First-principles data

Compound  Symmetry  System  Functional  Remark  Result
PtAl  P213  free-standing 0.98 nm thick (100) film, 8 atomic layers, both faces Al/Pt-terminated and cut 0.92 Å above the next Al/Pt layer, 300 K, current along the less conductive in-plane <100> axis  RPBE on rescaled r²SCAN geometries  not checked against measurements  ballistic conductance per width (Fermi level shifted by -0.2 eV) 4.92 G₀/nm; ballistic conductance per width (Fermi level shifted by -0.1 eV) 5.21 G₀/nm; ballistic conductance per width (Fermi level shifted by +0.1 eV) 5.41 G₀/nm; ballistic conductance per width (Fermi level shifted by +0.2 eV) 5.12 G₀/nm
Ir  Fm-3m  free-standing 1.78 nm thick (111) film, 8 atomic layers, with 7.8 F atoms/nm² adsorbed in an ordered layer on the top face, 300 K, current along [10-1]  RPBE on rescaled r²SCAN geometries  not checked against measurements  ballistic conductance per width 32.2 G₀/nm; ballistic conductance per cross-sectional area 1.39 ×10¹⁵ S/m²; ratio to the bulk's ballistic conductance per area 0.697; ratio to the bulk's conductivity (at the same constant relaxation time) 0.517; ratio to the clean film's ballistic conductance (along the same crystal direction) 0.821
titanium nitride (TiN)  Fm-3m, #225  free-standing (100) nanofilm (thickness 0.64 nm), 3 ML, T = 300 K, I ∥ [011]  r²SCAN  not checked against measurements  ballistic conductance per width 9.66 G₀/nm; ballistic conductance per cross-sectional area 1.18 ×10¹⁵ S/m²; ratio to the bulk's ballistic conductance per area 0.937; ratio to the bulk's conductivity (at the same constant relaxation time) 0.917
tantalum (Ta)  Im-3m, #229  free-standing (111) nanofilm (thickness 1.81 nm), 19 ML, T = 300 K, I ∥ [1-21]  r²SCAN  not checked against measurements; magnetic here, unlike the bulk, perhaps spuriously; functionals differ widely on its moments  ballistic conductance per width 14.1 G₀/nm; ballistic conductance per cross-sectional area 0.603 ×10¹⁵ S/m²; ratio to the bulk's ballistic conductance per area 0.351; ratio to the bulk's conductivity (at the same constant relaxation time) 0.170; share of the ballistic conductance in the majority spin channel 54 %
MoP  P-6m2  free-standing 2.39 nm thick (0001) film, 15 atomic layers, both faces Mo-terminated, 300 K, current along [1-100]  RPBE on rescaled r²SCAN geometries  not checked against measurements  ballistic conductance per width 19.1 G₀/nm; ballistic conductance per cross-sectional area 0.617 ×10¹⁵ S/m²; ratio to the bulk's ballistic conductance per area 1.03; ratio to the bulk's conductivity (at the same constant relaxation time) 0.683
RuAl  Pm-3m  free-standing 1.94 nm thick (100) film, 13 atomic layers, both faces Al-terminated, 300 K, current along [010]  RPBE on rescaled r²SCAN geometries  not checked against measurements  ballistic conductance per width 25.1 G₀/nm; ballistic conductance per cross-sectional area 0.989 ×10¹⁵ S/m²; ratio to the bulk's ballistic conductance per area 0.797; ratio to the bulk's conductivity (at the same constant relaxation time) 0.751
NiSi  Pnma  free-standing 3.07 nm thick (100) film, 48 atomic layers, both faces Si-terminated and cut 0.87 Å above the next Ni layer, 300 K, current along [001]  RPBE on rescaled r²SCAN geometries  not checked against measurements  ballistic conductance per width 15.9 G₀/nm; ballistic conductance per cross-sectional area 0.395 ×10¹⁵ S/m²; ratio to the bulk's ballistic conductance per area 0.806; ratio to the bulk's conductivity (at the same constant relaxation time) 0.575
vanadium disilicide (VSi<sub>2</sub>)  P6<sub>2</sub>22, #180  free-standing (0001) nanofilm (thickness 0.63 nm), 3 ML, T = 300 K, I ∥ [10-10]  RPBE on rescaled r²SCAN geometries  not checked against measurements  ballistic conductance per width (Fermi level shifted by -0.2 eV) 3.86 G₀/nm; ballistic conductance per width (Fermi level shifted by -0.1 eV) 2.59 G₀/nm; ballistic conductance per width (Fermi level shifted by +0.1 eV) 3.14 G₀/nm; ballistic conductance per width (Fermi level shifted by +0.2 eV) 4.51 G₀/nm